{"compound": "Ta₄CoW₅", "space_group": "P4/mmm", "method": "PBEsol", "density of states within about 0.2 eV of the Fermi energy [states/eV per atom]": 0.687, "spin polarisation near the Fermi level [%]": -5.49, "Voigt–Reuss–Hill shear modulus [GPa]": 90.84, "aggregate Young's modulus Y (VRH) [GPa]": 244.5, "C11 [GPa]": 393.7, "C12 [GPa]": 206.5}
{"compound": "Fe₃Cu₂Co₂", "space_group": "C2/m", "method": "LDA", "density of states within about 0.2 eV of the Fermi energy [states/eV per atom]": 0.914, "spin polarisation near the Fermi level [%]": -42.48, "highest spin magnetic moment among all atomic sites [μ_B]": 2.442}
{"compound": "In3As2Sb", "space_group": "P-3m1", "system": "+2.4% uniaxial strain along [0001], other dimensions held", "method": "r²SCAN+D3(BJ)", "density of states within about 0.2 eV of the Fermi energy [states/eV per atom]": 0.451}
{"compound": "LaPdCuLi", "space_group": "R3m", "system": "sheared by +2.4% between the [11-20] and [1-100] axes", "method": "r²SCAN+SOC", "density of states within about 0.2 eV of the Fermi energy [states/eV per atom]": 0.454, "mean Fermi velocity ⟨vF⟩ [10⁵ m/s]": 4.629}
{"compound": "B2 cadmium oxide", "system": "under 3 GPa pressure", "method": "PBEsol", "density of states within about 0.2 eV of the Fermi energy [states/eV per atom]": 0.292, "mean Fermi velocity ⟨vF⟩ [10⁵ m/s]": 1.574}
{"compound": "Ba₂IrPtSe₆", "space_group": "Fm-3m", "method": "MS0", "density of states within about 0.2 eV of the Fermi energy [states/eV per atom]": 1.146}
{"compound": "YGe3", "space_group": "Cmcm", "method": "AM05", "density of states within about 0.2 eV of the Fermi energy [states/eV per atom]": 0.315}
{"compound": "Ta₂Ag₃", "space_group": "I4/mmm", "system": "lattice parameters set to Ta₂Cu₃ values", "method": "PBEsol", "density of states within about 0.2 eV of the Fermi energy [states/eV per atom]": 0.621}
{"compound": "Ir₈Ni", "space_group": "I4/mmm", "system": "uniaxially strained by +1.5% along [100]", "method": "r²SCAN+rVV10", "density of states within about 0.2 eV of the Fermi energy [states/eV per atom]": 1.056}
{"compound": "rhodium", "space_group": "Im-3m", "method": "LDA", "remark": "doubtful", "density of states within about 0.2 eV of the Fermi energy [states/eV per atom]": 2.189, "highest spin magnetic moment among all atomic sites [μ_B]": 0.321}
{"compound": "AuAl", "space_group": "P2₁3", "method": "LDA", "density of states within about 0.2 eV of the Fermi energy [states/eV per atom]": 0.193}
{"compound": "Cu₂In₃Si₂", "space_group": "C2/m", "method": "optB88-vdW", "remark": "doubtful", "density of states within about 0.2 eV of the Fermi energy [states/eV per atom]": 0.341}
{"compound": "MnCo₇", "space_group": "P-6m2", "method": "HSE06", "remark": "doubtful: it relaxed to a cell whose proportions differ from the given one's by over 8%", "density of states within about 0.2 eV of the Fermi energy [states/eV per atom]": 0.222, "spin polarisation near the Fermi level [%]": 15.36, "highest spin magnetic moment among all atomic sites [μ_B]": 4.030}
{"compound": "MoCuO₄", "space_group": "Cmmm", "method": "revTPSS", "density of states within about 0.2 eV of the Fermi energy [states/eV per atom]": 0.149, "spin polarisation near the Fermi level [%]": 30.38, "highest spin magnetic moment among all atomic sites [μ_B]": 0.540}
{"compound": "Pt2NiCuAl6", "space_group": "P3m1", "system": "on the lattice of Pt2NiAgAl6", "method": "PBEsol", "density of states within about 0.2 eV of the Fermi energy [states/eV per atom]": 0.203}
{"compound": "Ti₃NbAl₂N₂", "space_group": "P3m1", "method": "rSCAN", "density of states within about 0.2 eV of the Fermi energy [states/eV per atom]": 0.446}
{"compound": "nickel diselenide", "space_group": "P-3m1", "method": "optB86b-vdW", "density of states within about 0.2 eV of the Fermi energy [states/eV per atom]": 0.486, "mean Fermi velocity ⟨vF⟩ [10⁵ m/s]": 4.753}
{"compound": "LaOs₂Zn₂C", "space_group": "P4/mmm", "method": "optB88-vdW", "density of states within about 0.2 eV of the Fermi energy [states/eV per atom]": 0.564}
{"compound": "Au6InSb", "space_group": "Pmm2", "system": "+3% uniaxial strain along [100]", "method": "r2SCAN", "remark": "doubtful: the k-mesh, or the interpolation on it, may be too coarse", "density of states within about 0.2 eV of the Fermi energy [states/eV per atom]": 0.290}
{"compound": "NbCu₂Al", "space_group": "P4/mmm", "method": "PBEsol", "density of states within about 0.2 eV of the Fermi energy [states/eV per atom]": 0.627, "mean Fermi velocity ⟨vF⟩ [10⁵ m/s]": 4.908, "Voigt–Reuss–Hill shear modulus [GPa]": 62.54, "aggregate Young's modulus Y (VRH) [GPa]": 166.1, "C11 [GPa]": 197.7, "C12 [GPa]": 148.8}
{"compound": "Cu₃Fe₂Co", "space_group": "Pm", "method": "PBEsol", "density of states within about 0.2 eV of the Fermi energy [states/eV per atom]": 0.799, "spin polarisation near the Fermi level [%]": -52.09, "highest spin magnetic moment among all atomic sites [μ_B]": 2.421}
{"compound": "VSi2", "space_group": "I4/mmm", "system": "on the lattice of VGe2", "method": "r²SCAN+D3(BJ)", "density of states within about 0.2 eV of the Fermi energy [states/eV per atom]": 0.431, "mean Fermi velocity ⟨vF⟩ [10⁵ m/s]": 4.973}
{"compound": "1T-hafnium ditelluride", "system": "-3.6% biaxial strain in (0001), no Poisson relaxation", "method": "rev-vdW-DF2", "density of states within about 0.2 eV of the Fermi energy [states/eV per atom]": 0.323, "mean Fermi velocity ⟨vF⟩ [10⁵ m/s]": 5.800, "elastic strain energy [meV per atom]": 24.02, "direction-averaged in-plane stress σip (positive for tension) [GPa]": -3.721}
{"compound": "dimolybdenum carbide", "space_group": "I4/mcm", "method": "rev-vdW-DF2", "density of states within about 0.2 eV of the Fermi energy [states/eV per atom]": 0.664}
{"compound": "TaPd", "space_group": "P4/nmm", "system": "+3% biaxial strain in the (001) plane", "method": "rSCAN", "density of states within about 0.2 eV of the Fermi energy [states/eV per atom]": 0.541, "mean Fermi velocity ⟨vF⟩ [10⁵ m/s]": 4.449}
{"compound": "RuCuAl₄", "space_group": "C2/m", "method": "PBEsol", "density of states within about 0.2 eV of the Fermi energy [states/eV per atom]": 0.224}
{"compound": "GaAlNBi", "space_group": "Pmn2₁", "system": "(010) biaxial strain, ε = +3.6%", "method": "r²SCAN+D3(BJ)", "density of states within about 0.2 eV of the Fermi energy [states/eV per atom]": 0.299, "direction-averaged in-plane stress σip (positive for tension) [GPa]": 5.220}
{"compound": "Al₄Ru₅", "space_group": "I4/mmm", "method": "mBEEF", "remark": "doubtful", "density of states within about 0.2 eV of the Fermi energy [states/eV per atom]": 0.688}
{"compound": "Cs2NaTiCl6", "space_group": "Fm-3m", "system": "at 3 GPa", "method": "r2SCAN", "remark": "doubtful: the average over energy may be far from the value at the Fermi level itself, and can even change the other way", "density of states within about 0.2 eV of the Fermi energy [states/eV per atom]": 0.725}
{"compound": "K₂TaBr₆", "space_group": "Fm-3m", "system": "[110] axis strained by +2.4%, remaining dimensions unchanged", "method": "PBEsol", "density of states within about 0.2 eV of the Fermi energy [states/eV per atom]": 0.889, "elastic strain energy [meV per atom]": 1.251, "uniaxial tensile stress (negative in compression) [GPa]": 0.527}
{"compound": "YCrPd6", "space_group": "P4/mmm", "method": "r2SCAN", "remark": "not the ground state", "density of states within about 0.2 eV of the Fermi energy [states/eV per atom]": 0.975, "spin polarisation near the Fermi level [%]": 43.67, "highest spin magnetic moment among all atomic sites [μ_B]": 3.534, "mL (most magnetic element) [μ_B]": 0.003}
{"compound": "pentacopper silicide", "space_group": "P-62m", "method": "WC", "density of states within about 0.2 eV of the Fermi energy [states/eV per atom]": 0.315}